Calculated properties

When hexagonal In2Hf7N8 (space group P-6m2, no. 187) is calculated with r²SCAN, the formation enthalpy is -1.63 eV per atom. We ran r2SCAN+rVV10 on double perovskite Cs2TlAgCl6 and found that its formation enthalpy is -1.55 eV per atom. We ran r²SCAN on hexagonal HeLu12N6 (space group P-6m2, no. 187) and found that its formation enthalpy is -1.16 eV per atom. We ran r2SCAN+rVV10 on CsLiCdGeP4 (space group I-4) and found that its formation enthalpy is -0.39 eV per atom. When CsRbBa2Hf2Ta2O12 (space group Amm2) is calculated with r²SCAN, the formation enthalpy is -3.22 eV per atom. When monoclinic Cu16OsSi7O24 (space group Pm, no. 6) is calculated with B3LYP, the formation enthalpy is -1.56 eV per atom. When trigonal Nd2Te3O12 (space group P-3m1, no. 164) is calculated with HSE06, the formation enthalpy is -1.72 eV per atom. When C15 HfZn2 (space group Fd-3m) is calculated with r²SCAN, the formation enthalpy is -0.29 eV per atom.